First-principles data

* bixbyite indium oxide (Ia-3), magnesium dopant on an indium site neighboring a gallium dopant on an indium site, charge 0, spin 1/2, on the In site with 6 O at a mean 2.18 Å and the In site with 6 O at a mean 2.19 Å, about C1 symmetry, nucleus: In with 5 O at 2.11 to 2.20 Å, 2.57 Å from the atom with the most spin: PBEsol on HSE06 geometries (remark: a lower, rearranged state exists) C_Q(¹¹⁵In) -131 MHz, local spin population from Voronoi analysis 0.000 electrons
* monoclinic hafnium oxide, indium dopant on a hafnium site neighboring a carbon dopant on an oxygen site, charge 0, spin 1/2, on the O site with 3 Hf at a mean 2.08 Å, about C1 symmetry, nucleus: In with 5 O at 2.05 to 2.42 Å and 1 C at 2.10 Å, part of the defect, 2.1 Å from the atom with the most spin: DD-PBE0 on HSE06 geometries C_Q(¹¹⁵In) -495 MHz, local spin population from Voronoi analysis -0.001 electrons